hybrid DFT (HSE06) predicts that Ba4SbAsH2 [Imma] has an average distance from As to its 14 nearest neighbors of 3.697 angstrom.